Simulation summary

r2SCAN+rVV10 shifted to the HSE06 gap run on NaCs2Sb [P63/mmc] finished: ordinary-ray index of refraction at a wavelength of 589 nm = 3.34, nc(589 nm) = 3.29
r2SCAN shifted to the HSE06 gap run on Sr5B3O9Br [C2221] finished: index of refraction for a-polarized light (589 nm) = 1.74, b-axis refractive index at 589 nm = 1.73, nc(589 nm) = 1.73
r2SCAN+rVV10 shifted to the HSE06 gap run on C15H18ClNO [P-1] finished: principal refractive index at 589 nm (38° from a) = 1.61, 589 nm refractive index along an indicatrix axis inclined at 28° to b = 1.81, n(589 nm) at 53° from c = 1.86
r2SCAN+rVV10 shifted to the HSE06 gap run on C7H8ClCuN3O2 [P-1] finished: refractive index at 589 nm for light polarized almost perpendicular to the bc plane = 1.60, n(589 nm) at 34° from c = 1.84, 589 nm refractive index along an indicatrix axis inclined at 55° to b = 2.03